Crystal	Case	Method	Remark	Result
manganese–tin neutral-atom pair in isolation	b = 0 trajectory on the lowest electronic state found, as a function of relative translational energy	scalar-relativistic Hartree-Fock	not checked against measurements	minimum internuclear distance at a collision energy of 1000 eV 0.613 angstrom; minimum internuclear distance at a collision energy of 3000 eV 0.4353 angstrom
hydrogen–oxygen neutral-atom pair in isolation	b = 0 trajectory on the lowest electronic state found, as a function of relative translational energy	scalar-relativistic CCSD(T)	not checked against measurements	minimum internuclear distance at a collision energy of 1000 eV 0.0765 angstrom
nitrogen–tin neutral-atom pair in isolation	b = 0 trajectory on the lowest electronic state found, as a function of relative translational energy	scalar-relativistic Hartree-Fock	not checked against measurements	minimum internuclear distance at a collision energy of 1000 eV 0.4493 angstrom; minimum internuclear distance at a collision energy of 3000 eV 0.2875 angstrom
calcium–technetium neutral-atom pair in isolation	b = 0 trajectory on the lowest electronic state found, as a function of relative translational energy	scalar-relativistic MP2	not checked against measurements; less sure, as one determinant describes the pair poorly; far from CCSD(T), as second order isn't enough	minimum internuclear distance at a collision energy of 3 eV 1.735 angstrom
an isolated pair of neutral Zr and Hg atoms	lowest electronic state found, head-on collision, by centre-of-mass energy	scalar-relativistic ωB97M-V	not checked against measurements	minimum internuclear distance at a collision energy of 1 eV 2.378 angstrom; minimum internuclear distance at a collision energy of 3 eV 2.136 angstrom; minimum internuclear distance at a collision energy of 10 eV 1.830 angstrom; minimum internuclear distance at a collision energy of 30 eV 1.535 angstrom; minimum internuclear distance at a collision energy of 100 eV 1.228 angstrom; minimum internuclear distance at a collision energy of 300 eV 0.976 angstrom
nickel–bromine neutral-atom pair in isolation	b = 0 trajectory on the lowest electronic state found, as a function of relative translational energy	scalar-relativistic MP2	not checked against measurements	minimum internuclear distance at a collision energy of 1 eV 1.631 angstrom; minimum internuclear distance at a collision energy of 3 eV 1.566 angstrom; minimum internuclear distance at a collision energy of 10 eV 1.426 angstrom; minimum internuclear distance at a collision energy of 30 eV 1.233 angstrom; minimum internuclear distance at a collision energy of 100 eV 0.996 angstrom; minimum internuclear distance at a collision energy of 300 eV 0.794 angstrom
an isolated pair of neutral Ne and Ge atoms	lowest electronic state found, head-on collision, by centre-of-mass energy	scalar-relativistic CCSD(T)	not checked against measurements	minimum internuclear distance at a collision energy of 3000 eV 0.2819 angstrom
molybdenum–cesium neutral-atom pair in isolation	b = 0 trajectory on the lowest electronic state found, as a function of relative translational energy	scalar-relativistic LDA	not checked against measurements	minimum internuclear distance at a collision energy of 1 eV 2.234 angstrom; minimum internuclear distance at a collision energy of 3 eV 2.036 angstrom; minimum internuclear distance at a collision energy of 10 eV 1.789 angstrom; minimum internuclear distance at a collision energy of 30 eV 1.540 angstrom; minimum internuclear distance at a collision energy of 100 eV 1.246 angstrom; minimum internuclear distance at a collision energy of 300 eV 0.975 angstrom
system of two uncharged Sr atoms in free space	b = 0 trajectory on the lowest electronic state found, as a function of relative translational energy	scalar-relativistic ωB97M-V	not checked against measurements	minimum internuclear distance at a collision energy of 1 eV 3.276 angstrom; minimum internuclear distance at a collision energy of 3 eV 2.612 angstrom; minimum internuclear distance at a collision energy of 10 eV 1.953 angstrom; minimum internuclear distance at a collision energy of 30 eV 1.570 angstrom; minimum internuclear distance at a collision energy of 100 eV 1.204 angstrom; minimum internuclear distance at a collision energy of 300 eV 0.906 angstrom
cobalt–thallium neutral-atom pair in isolation	b = 0 trajectory on the lowest electronic state found, as a function of relative translational energy	scalar-relativistic LDA	not checked against measurements; lacks spin-orbit coupling, which matters here	minimum internuclear distance at a collision energy of 1 eV 1.862 angstrom; minimum internuclear distance at a collision energy of 3 eV 1.773 angstrom; minimum internuclear distance at a collision energy of 10 eV 1.606 angstrom; minimum internuclear distance at a collision energy of 30 eV 1.390 angstrom; minimum internuclear distance at a collision energy of 100 eV 1.131 angstrom
an isolated pair of neutral Ti and Hf atoms	lowest electronic state found, head-on collision, by centre-of-mass energy	scalar-relativistic r2SCAN	not checked against measurements; r2SCAN's free Ti atom has a configuration that isn't the lowest in CCSD(T); lacks spin-orbit coupling, which matters here	minimum internuclear distance at a collision energy of 1 eV 1.725 angstrom; minimum internuclear distance at a collision energy of 3 eV 1.644 angstrom; minimum internuclear distance at a collision energy of 10 eV 1.487 angstrom; minimum internuclear distance at a collision energy of 30 eV 1.296 angstrom; minimum internuclear distance at a collision energy of 100 eV 1.050 angstrom
palladium–silver neutral-atom pair in isolation	b = 0 trajectory on the lowest electronic state found, as a function of relative translational energy	scalar-relativistic MP2	not checked against measurements; less sure, as one determinant describes the pair poorly	minimum internuclear distance at a collision energy of 1 eV 2.057 angstrom; minimum internuclear distance at a collision energy of 30 eV 1.466 angstrom
indium–xenon neutral-atom pair in isolation	b = 0 trajectory on the lowest electronic state found, as a function of relative translational energy	scalar-relativistic LDA	not checked against measurements	minimum internuclear distance at a collision energy of 1 eV 2.516 angstrom; minimum internuclear distance at a collision energy of 3 eV 2.248 angstrom; minimum internuclear distance at a collision energy of 10 eV 1.913 angstrom; minimum internuclear distance at a collision energy of 30 eV 1.597 angstrom; minimum internuclear distance at a collision energy of 100 eV 1.266 angstrom; minimum internuclear distance at a collision energy of 300 eV 1.003 angstrom
system of two uncharged Cl atoms in free space	b = 0 trajectory on the lowest electronic state found, as a function of relative translational energy	scalar-relativistic PBE0	not checked against measurements	minimum internuclear distance at a collision energy of 1 eV 1.574 angstrom; minimum internuclear distance at a collision energy of 3 eV 1.507 angstrom; minimum internuclear distance at a collision energy of 10 eV 1.367 angstrom; minimum internuclear distance at a collision energy of 30 eV 1.184 angstrom; minimum internuclear distance at a collision energy of 100 eV 0.945 angstrom; minimum internuclear distance at a collision energy of 300 eV 0.682 angstrom
sulfur–vanadium neutral-atom pair in isolation	b = 0 trajectory on the lowest electronic state found, as a function of relative translational energy	scalar-relativistic r2SCAN	not checked against measurements	minimum internuclear distance at a collision energy of 300 eV 0.697 angstrom; minimum internuclear distance at a collision energy of 1000 eV 0.4602 angstrom; minimum internuclear distance at a collision energy of 3000 eV 0.3018 angstrom
oxygen–indium neutral-atom pair in isolation	b = 0 trajectory on the lowest electronic state found, as a function of relative translational energy	scalar-relativistic ωB97M-V	not checked against measurements	minimum internuclear distance at a collision energy of 1 eV 1.486 angstrom; minimum internuclear distance at a collision energy of 3 eV 1.431 angstrom; minimum internuclear distance at a collision energy of 10 eV 1.309 angstrom; minimum internuclear distance at a collision energy of 30 eV 1.136 angstrom; minimum internuclear distance at a collision energy of 100 eV 0.892 angstrom; minimum internuclear distance at a collision energy of 300 eV 0.671 angstrom